First-principles data

- Au2NiFeLa3 in Cm: DFT (r2SCAN) (remark: not the ground state; doubtful: the cells may be in different spin or electronic states, so their differences needn't come from the stated change) ΔH_mix relative to La3Ni2Au2 (C2/m) and La3Fe2Au2 (C2/m) -51.56 meV atom⁻¹